DFT results

| crystal | system | theory | remark | result |
|---|---|---|---|---|
| Mo(110)-(2×1)-O (0.5 ML, threefold hollow sites) | reaction Ru(EtCp)2 → C14H17Ru* + H* (by C-H scission, on the surface's metal atoms; Ru(EtCp)2 = bis(ethylcyclopentadienyl)ruthenium) at a full inhibitor layer of aniline (bound by aniline → C6H6N* + ½ H2; 3.9 per nm²), in-plane cell area 1.82 nm², pressure of the gas 10 Pa | transition-state theory on r²SCAN+rVV10 | not checked against measurements; with estimated vibrations | activation energy of the reaction from the adsorbed state, from the local Arrhenius slope at 250 °C 3.01 eV; log10(ν / s⁻¹) of the reaction out of the adsorbed state at 250 °C 13.5; log10 of the first-order rate constant for reaction of the adsorbed species, in s⁻¹, at 250 °C -15.5; log10(k_rev/s⁻¹) at 250 °C 8.4; base-10 logarithm of the reactive sticking coefficient, 250 °C -28.0 |
| amorphous SiO2 with 4.1 OH per nm² | HfCl4 adsorbed on a full inhibitor layer of (tert-butyl)(dimethylamino)dimethylsilane (bound by SiMe2(tBu)(NMe2) + H* → SiC6H15* + C2H7N; 2.1 per nm²), 1.45 nm² cell | transition-state theory on r²SCAN+rVV10 | not checked against measurements; one patch of a glass that a learned potential made; the slab has a lower form; with estimated vibrations | Arrhenius desorption activation energy of the intact molecule at 250 °C 0.79 eV; log10 of the prefactor of molecular desorption in s⁻¹ at 250 °C 17.7; lg(k_des/s⁻¹), molecular desorption, T = 150 °C 8.4; lg(k_des/s⁻¹), molecular desorption, T = 250 °C 10.2; lg(k_des/s⁻¹), molecular desorption, T = 350 °C 11.4 |
| Si(100)-(2×1), with one Cl on each dimer atom | reaction Cl* + Si3H8 → H* + SiH(SiH3)2Cl, 1.18 nm² cell | HSE06-D3(BJ)//r²SCAN+rVV10 | r2SCAN+rVV10 missed its lab check on barriers | E_TS − E_IS, with the adsorbed state as initial state (IS) 1.60 eV; energy of the transition state with respect to the separated reactants 1.19 eV |
| clean c-TaN(100), distorted | HfCl4 adsorbed on a full inhibitor layer of pyridine (bound by pyridine → C5H4N* + ½ H2; 5.2 per nm²), A = 1.54 nm² per cell | r²SCAN+rVV10 | not checked against measurements; its electronic state is in doubt; the ideal slab's distortion is peculiar to this cell; the reference layer relaxed to a lower form | non-dissociative adsorption energy (negative if bound) -0.36 eV |